Within r²SCAN+SOC, orthorhombic Sr2CaIr(010) (space group Pnma, orthorhombic) (14.5 Å film) (remark: doubtful: the k-mesh, or the interpolation on it, may be too coarse) is found to have a work function Φ of 2.5 eV.